First-principles data

Crystal, Symmetry, System, Functional, Remark, Result
orthorhombic IrPdO₄, "Cmmm, orthorhombic", +1.5% biaxial strain in the (001) plane, PBEsol, doubtful, "energy relative to the unstrained cell 4.806 meV/atom; mean in-plane stress, positive in tension 4.526 GPa"
rhombohedral Cd₄S₂SeTe, "R3m, rhombohedral", "+1.5% uniaxial strain along [1-100], other dimensions held", r2SCAN, -, "energy relative to the unstrained cell 1.554 meV/atom; uniaxial stress, positive in tension 1.147 GPa"
tetragonal BaCu₂S₂, "I4₁/amd, tetragonal", -3% biaxial strain in the (001) plane, PBEsol, -, "energy relative to the unstrained cell 10.49 meV/atom; mean in-plane stress, positive in tension -2.510 GPa"
rhombohedral Sn₂Si₂Ge, "R3m, rhombohedral", -1.6% uniaxial strain along [0001], HSE06, -, "energy relative to the unstrained cell 2.813 meV/atom; uniaxial stress, positive in tension -2.127 GPa"